{"formula": "gallium(III) nitride", "case": "manganese-for-gallium substitution paired with a phosphorus-for-nitrogen substitution, charge 0, spin 2, about C3v symmetry, nucleus: Ga with 4 N at 1.92 to 1.96 Å, 3.25 Å from the atom with the most spin, mean of 6 alike", "xc": "r2SCAN on HSE06 geometries", "remark": "the isotropic part lacks core polarization; in a test radical the isotropic part was over 25% off the all-electron value", "isotropic hf interaction constant a of ⁶⁹Ga [MHz]": 20.3, "dipolar hyperfine coupling T(⁶⁹Ga) (A∥ = A_iso + 2T) [MHz]": 1.08}
{"formula": "beta-gallia", "sg": "C2/m", "case": "lithium-for-gallium substitution paired with a tin-for-gallium substitution, charge +1, spin 1, on the Ga site with 4 O at a mean 1.84 Å and the Ga site with 6 O at a mean 2.00 Å, about Cs symmetry, nucleus: Ga with 4 O at 1.82 to 1.86 Å, 3.3 Å from the atom with the most spin", "xc": "r2SCAN on HSE06 geometries", "remark": "the isotropic part lacks core polarization; in a test radical the isotropic part was over 25% off the all-electron value", "isotropic hf interaction constant a of ⁶⁹Ga [MHz]": -20.2, "dipolar hyperfine coupling T(⁶⁹Ga) (A∥ = A_iso + 2T) [MHz]": 0.53}
{"formula": "zinc-blende GaAs", "sg": "F-43m", "case": "B on Ga's site next to a vacancy of As, charge 0, spin 1/2, about Cs symmetry, nucleus: Ga with 4 As at 2.45 to 2.49 Å, 3.92 Å from the atom with the most spin, mean of 2 alike", "xc": "PBEsol on HSE06 geometries", "remark": "this charge is never the stable one; the isotropic part lacks core polarization", "isotropic hf interaction constant a of ⁶⁹Ga [MHz]": 58.8, "dipolar hyperfine coupling T(⁶⁹Ga) (A∥ = A_iso + 2T) [MHz]": 1.07}
{"formula": "gallium(III) phosphide", "case": "nitrogen-for-phosphorus substitution paired with a gallium vacancy defect, charge -1, spin 1, about C3v symmetry, nucleus: Ga with 4 P at 2.34 to 2.37 Å, 2.34 Å from the atom with the most spin, mean of 3 alike", "xc": "DD-PBE0 on HSE06 geometries", "remark": "the isotropic part lacks core polarization", "isotropic hf interaction constant a of ⁶⁹Ga [MHz]": -18.8, "dipolar hyperfine coupling T(⁶⁹Ga) (A∥ = A_iso + 2T) [MHz]": 0.91}